Computed values

At the DD-PBE0 level, nitrogen incorporated in place of oxygen in an amorphous In-Zn-O network (In-to-Zn ratio of 1 to 1) (at an O site originally bonded to In at 2.08 Å, In at 2.09 Å, In at 2.26 Å, In at 2.33 Å, Fermi level at the conduction band minimum, against ½N2 and ½O2) (remark: a learned potential made the glass; not checked against measurements, and a related check on crystals missed; a single hole may be bound too weakly; one site in one model) shows a defect formation energy, q = 0 of 5.20 eV.
At the r²SCAN+rVV10//rev-vdW-DF2 level, Al(C2H5)Cp adsorbed on Al-terminated γ-TiAl(110) (remark: the same calculation in rev-vdW-DF2 missed its lab check; some starts fell apart, so it may be short-lived; the slab's lower magnetic state isn't used) shows a formation energy, ΔE_form, using solid Al, CH4 gas and H2 gas as references of 6.75 eV.
According to RPBE//rev-vdW-DF2, atomic N coadsorbed with 5.9 preadsorbed NH per nm² on Ru(0001) (1.02 nm² cell) (remark: the same calculation in rev-vdW-DF2 missed its lab check on clean surfaces) has an energy of formation from NH3(g) and H2(g) of 0.46 eV and a shift in adsorption energy vs. the clean surface (positive if weaker) of 0.40 eV.
At the RPBE//rev-vdW-DF2 level, PF(ads) on Si-terminated MoSi2(112), tetragonal phase (remark: the same calculation in rev-vdW-DF2 missed its lab check) shows a reaction energy to form it from the gases HF, PH3 and H2 of -0.52 eV.
At the optB88-vdW//rev-vdW-DF2 level, acac adsorbed on Al-terminated θ-CuAl2(001) precovered with 10.9 O per nm² (1.46 nm² cell, acac: acetylacetonate) (remark: the same calculation in rev-vdW-DF2 missed its lab check on clean surfaces; the surface itself rearranges; the layer has a lower arrangement that the search missed; may include a further rebuilding of the surface) shows a reaction energy to form it from the gases CH4, H2O and H2 of 2.20 eV and a shift in adsorption energy vs. the clean surface (positive if weaker) of 0.01 eV.
According to rev-vdW-DF2, CH3C(CH)NH2 adsorbed on Si-terminated CoSi2(111) (remark: this method missed its lab check) has a reaction energy to form it from the gases CH4, NH3 and H2 of 2.34 eV.
According to RPBE//rev-vdW-DF2, TiBr adsorbed on the Si-terminated C54 TiSi2(111) surface (remark: the same calculation in rev-vdW-DF2 missed its lab check) has a formation energy, ΔE_form, using solid Ti, HBr gas and H2 gas as references of -2.24 eV.
According to HSE06 hybrid DFT, self-trapped holes (peroxide, charge state +2) in amorphous In-Zn-O (In:Zn = 1:3) (on atoms within a few Å of an O site at the top of the valence band, originally bonded to Zn at 1.96 Å, Zn at 2.03 Å, In at 2.17 Å, In at 2.18 Å, Fermi level at the conduction band minimum, against the perfect film) (remark: a learned potential made the glass; not checked against measurements, and a related check on crystals missed; one site in one model) has a defect formation energy, q = +2 of 2.49 eV.
According to rev-vdW-DF2, TaI/Al3Ta(110) (Al-terminated) (remark: this method missed its lab check) has a formation energy, ΔE_form, using solid Ta, HI gas and H2 gas as references of -0.24 eV.
According to HSE06 hybrid DFT, V_O in a-Ga-Zn-O (Ga:Zn = 5:1) (mean over 8 sites with 2 Ga + 1 Zn around the O site, Fermi level at the conduction band minimum, against ½O2) (remark: a learned potential made the glass; not checked against measurements) has a defect formation energy, q = +2 of 4.86 eV.
At the r²SCAN+rVV10//rev-vdW-DF2 level, CNH/Mo5Si3(110) (Si-terminated) (remark: the same calculation in rev-vdW-DF2 missed its lab check) shows a reaction energy to form it from the gases CH4, NH3 and H2 of 2.05 eV.
According to HSE06 hybrid DFT, interstitial H atom in the vicinity of the a-HfO2/a-In3GaZn2O8 interface (3.0 Å into the amorphous In3GaZn2O8 from interface 1, bonded to 1 O at charge +1, bonded to 2 O at charge -1, Fermi level at the VBM of amorphous In3GaZn2O8, against H2 molecules) (remark: one site in one model; not checked against measurements) has a formation energy (q = +1) of -2.85 eV.